According to DFT (PBEsol), Ca2La2Rh (P4/mmm) has a resistivity times mean free path, ρλ (in the basal plane) of 19.93 10⁻¹⁶ Ω m², a Poisson's ratio (Hill average) of 0.294, a longitudinal speed of sound in a polycrystal of 3.729 km/s, a transverse speed of sound in a polycrystal of 2.013 km/s and an elastic Debye temperature of 204.5 K.

At the SevenNet-0 (machine-learned potential) level, CdHgZn2Te4 (Cm) shows a shear modulus (Hill average) of 11.65 GPa, a Young's modulus (Hill average) of 31.67 GPa, a highest zone-centre vibration of the computed cell of 157.4 cm⁻¹, an energy of mixing from HgZnTe2 and CdZnTe2 in the Cm structure of 0.380 meV/atom, a Poisson's ratio (Hill average) of 0.359 and a longitudinal speed of sound in a polycrystal of 2.967 km/s.

According to hybrid DFT (HSE06), Cu2CdSiSe4 (Pmn21) (+1% uniaxial strain along [010]) (remark: without LO-TO splitting) has a highest zone-center phonon frequency of 427 cm⁻¹.

At the DFT (PBEsol) level, PtPdGe4 (P4/mmm) (on the lattice of PtPdSn4) shows a mean distance to the nearest neighbour of 2.776 Å and a mean distance from the Ge site to its 4 nearest neighbours of 2.795 Å.

At the hybrid DFT (HSE06) level, Sc3GaAl2N6 (P3m1) shows a density of 3.796 g/cm³, a mean distance to the nearest neighbour of 1.961 Å, a lattice constant a of 3.320 Å, a lattice constant c of 15.70 Å and a mean distance from the Sc site to its 4 nearest neighbours of 2.055 Å.

According to DFT (PBEsol), Ta2Nb7 (C2/m) (+1% (100) biaxial strain) has a volume of 17.6 Å³ per atom.

At the DFT (PBEsol) level, AgCuSc2S4 (I-42m) shows an elastic constant C13 of 64.40 GPa, an elastic constant C33 of 74.67 GPa, an elastic constant C44 of 10.39 GPa, a Poisson's ratio (Hill average) of 0.434, a longitudinal speed of sound in a polycrystal of 4.782 km/s and a transverse speed of sound in a polycrystal of 1.637 km/s.

According to HSEsol, Zr2S (P6_3/mmc) (-1.5% [0001] uniaxial strain) has a density of states within about 0.2 eV of the Fermi level of 0.292 states/eV per atom, an energy relative to the unstrained cell of 3.420 meV/atom and a uniaxial stress, positive in tension of -3.707 GPa.

At the DFT (r2SCAN) level, TlMgInCl6 (P312) shows a lowest optical phonon at the zone centre (negative if imaginary) of 39.97 cm⁻¹, a mean electronic relative permittivity of 2.989, a long-wavelength refractive index (mean over directions) of 1.729 and a birefringence (extraordinary less ordinary index) of -0.006.

At the hybrid DFT (HSE06) level, Pd2PtCu (P4/mmm) shows a computed band gap of 0.00 eV.

According to DFT (r2SCAN), BaCaBeSb2 (Cmc2_1) (pressure: 1.5 GPa) has a lattice constant a of 4.520 Å, a lattice constant b of 17.81 Å, a lattice constant c of 7.234 Å, a density of 4.905 g/cm³, a mean distance to the nearest neighbour of 2.886 Å and a shortest distance from Be to its first shell of neighbours of 2.641 Å.

At the SCAN+rVV10 level, ordered Sc0.5Ga0.5N (R-3m) (+1.6% [11-20] uniaxial strain) shows an energy relative to the unstrained cell of 1.790 meV/atom and a uniaxial stress, positive in tension of 4.120 GPa.

According to DFT (PBEsol), Rb2BiSbO4 (C2) (+3% [100] uniaxial strain) has a volume of 21.0 Å³ per atom.

According to hybrid DFT (HSE06), Ti2Ru3Al (P4/mmm) (+1.2% (001) biaxial strain) has a lowest optical phonon at the zone centre (negative if imaginary) of 117.8 cm⁻¹.

At the LAK level, Sc2Ru3Pt (R-3m) (remark: doubtful: it includes the strain energy of another functional's geometry) shows a formation energy of -0.58 eV per atom.

According to DFT (PBEsol), SrYAu2Ga2 (P-3m1) has a bulk modulus of 69 GPa.

According to DFT (PBEsol), Sc2InGaO6 (P-3m1) (uniaxial [0001] strain of -3%, laterally clamped) has a computed band gap of 2.27 eV.

According to DFT (r2SCAN), FrRb2TaO4 (I-42m) (-1% biaxial strain in the (001) plane) (remark: without LO-TO splitting) has a highest zone-center phonon frequency of 834 cm⁻¹.

According to r2SCAN+rVV10, NbPt3S8 (P-3m1) has a lowest optical phonon at the zone centre (negative if imaginary) of -117.1 cm⁻¹.

At the DFT (PBEsol) level, FrLuSe2 (R-3m) (+1.6% (10-10) biaxial strain) shows a static dielectric constant of 14.6.

At the DFT (PBEsol) level, Rh2PdZn3 (P4/mmm) (pressure: 12 GPa) shows a lowest optical phonon at the zone centre (negative if imaginary) of 121.0 cm⁻¹.

At the DFT (PBEsol) level, BaTiTa2O8 (P-3m1) shows an elastic constant C33 of 95.89 GPa, an elastic constant C44 of 22.60 GPa, a Poisson's ratio (Hill average) of 0.326, a longitudinal speed of sound in a polycrystal of 4.397 km/s, a transverse speed of sound in a polycrystal of 2.232 km/s and an elastic Debye temperature of 291.3 K.

According to rVV10, VSTe (P-6m2) has an elastic constant C13 of 17.27 GPa, an elastic constant C33 of 51.56 GPa, an elastic constant C44 of 11.87 GPa, a largest spin moment on one atom of 0.928 μB and a Poisson's ratio (Hill average) of 0.342.

At the hybrid DFT (HSE06) level, Mg4Pt3AuGa2 (C2) shows a density of states within about 0.2 eV of the Fermi level of 0.271 states/eV per atom.